Calculated properties

MACE-MPA-0 (machine-learned potential) predicts that Pd4Ni (space group Immm) has an incompressibility of 156 GPa.

DFT-r2SCAN gives lanthanum rhodium telluride (La2RhTe) (space group #166) a softest optical mode frequency at q = 0 (negative if unstable) of 68.99 cm⁻¹.

MACE-MPA-0 (machine-learned potential) predicts that Rb2SeCl4IBr (space group #107) has a mean atomic volume of 35 Å³/atom.

DFT-r2SCAN gives indium gallium aluminum oxide (InGaAl2O6) (space group #148) (+1% uniaxial strain along [0001], other dimensions held) an average nearest-neighbor distance of 1.905 Å, a minimum distance from Al to its nearest neighbors of 1.861 Å and a distance from aluminum to the furthest atom in its first coordination sphere of 2.034 Å.